the decomposition of adsorbed Mo(NH$_3$)(CO)$_2$ to adsorbed Mo(NH$_3$)(CO) and CO over the Mo/N-terminated (001) surface of β-Mo$_2$N was studied in harmonic transition-state theory on r²SCAN+rVV10//rev-vdW-DF2 (remark: the same calculation in rev-vdW-DF2 missed its lab check on barriers; no saddle, as the path falls straight to the products), where its log10(k$_{rev}$/s⁻¹) at 300 °C, per site at unit coverages equals 11.8. Within harmonic transition-state theory on rev-vdW-DF2, the reaction H2* → 2 H* on Mo(110) precovered with 2.3 PhEt per nm² (1.75 nm² cell, PhEt: ethylbenzene) (remark: this method missed its lab check on clean surfaces' barriers) is found to have a log10(k$_{rev}$/s⁻¹) at 300 °C, per site at unit coverages of 4.9 and a base-10 logarithm of the reaction probability per incident gas molecule at 300 °C, if not blocked by the layer of 0.0. Within harmonic transition-state theory on rev-vdW-DF2, *MoO$_2$Cl$_2$ + *SiCl$_3$ → *MoO$_2$Cl + *SiCl$_4$ on Si-terminated tetragonal-phase MoSi$_2$(112) (remark: this method missed its lab check on barriers; the surface itself rearranges; further bonds break past the saddle) is found to have a log10(k$_{rev}$/s⁻¹) at 300 °C, per site at unit coverages of 1.5. Within harmonic transition-state theory on rev-vdW-DF2, the surface reaction SiCl$_3$OC(CH$_3$)(CHC(CH$_3$)(O))(ads) → SiCl$_2$OC(CH$_3$)(CHC(CH$_3$)(O))(ads) + Cl(ads) on CsCl-type RuSi(110) with Ru/Si termination (remark: this method missed its lab check on barriers) is found to have a log10(k$_{rev}$/s⁻¹) at 300 °C, per site at unit coverages of -2.9 and a log10 of the reactive sticking coefficient at 300 °C of -3.0. Within harmonic transition-state theory on rev-vdW-DF2, protonation of adsorbed acac by N$_2$H$_4$* to form Hacac* and NH$_2$NH* on Rh(111) (Hacac: acetylacetone (enol), acac: acetylacetonate) (remark: this method missed its lab check on barriers) is found to have a log10(k$_{rev}$/s⁻¹) at 300 °C, per site at unit coverages of 9.1. Within harmonic transition-state theory on RPBE//rev-vdW-DF2, the surface reaction SiBr$_3$N(CH$_3$)$_2$_ads → N(CH$_3$)$_2$_ads + SiBr$_3$_ads on C54 TiSi$_2$(111), Si termination (remark: a lower path, on which other bonds change too, may exist; only an estimate, as no saddle converged; further bonds break past the saddle) is found to have a log10(k$_{rev}$/s⁻¹) at 300 °C, per site at unit coverages of -1.7 and a log10 of the reactive sticking coefficient at 300 °C of -20.9. the reaction Al(CH3)2I* → Al(CH3)2* + I* on Al-terminated Al3Ti(110) was studied in harmonic transition-state theory on rev-vdW-DF2 (remark: this method missed its lab check on barriers; no saddle, as the path falls straight to the products; further bonds break past the saddle), where its log10(k$_{rev}$/s⁻¹) at 300 °C, per site at unit coverages equals 11.1 and its log10 of the reactive sticking coefficient at 300 °C equals 0.0. the dissociation of adsorbed H$_2$O into adsorbed OH and H on O-precovered Ru(10$\bar{1}$5) (13.3 O atoms per nm²) (in-plane cell area 1.35 nm²) was studied in harmonic transition-state theory on RPBE//rev-vdW-DF2 (remark: the layer rearranges into a higher form than its reference, and a lower one may exist; the barrier may be too high, as the path starts above the reactants' lowest state; the search may have missed a lower arrangement of the layer), where its log10(k$_{rev}$/s⁻¹) at 300 °C, per site at unit coverages equals 10.0.